Calculated properties

Formula; Symmetry; System; Functional; RPBE molecular adsorption energy of N2 [eV]
YNi3Si2; C2/m; (11-3) surface; RPBE; -0.26
Zr2InC MAX phase(0001) slab; P63/mmc, #194; -; RPBE; -2.09
Sc3V2Si3; P63/mcm; (10-10) surface; RPBE; -2.05
V2AlC MAX phase(10-10) slab; -; -; RPBE; -0.37
Nb2InC MAX phase; P63/mmc; (0001) surface; RPBE; -1.33
HfMoGe; Pnma; (210) surface; RPBE; -1.04
orthorhombic Mn13Fe3(011) slab; Amm2, #38; -; RPBE; -0.73
Zr4GaN2; P63/mmc; (0001) surface; RPBE; -2.03
Sm2CoGa8; P4/mmm; (001) surface; RPBE; -0.17
orthorhombic FeB2(210) slab; Pnma, #62; -; RPBE; -0.70
Os5ZnSi4; P4/mmm; (001) surface; RPBE; -0.86
Zr2NiAl3; R-3m; (02-21) surface; RPBE; -1.28
Ti6GaSi; P-6m2; (20-21) surface; RPBE; -3.06
orthorhombic YGe2(151) slab; Cmmm, #65; -; RPBE; -0.22